Calculated properties

Compound, Symmetry, Method, n_max − n_min, Refractive index n
CuMnO2, C2/m, "HSE06, on the structure from r2SCAN+U, of the electrons alone, at long wavelengths", 0.486, 2.394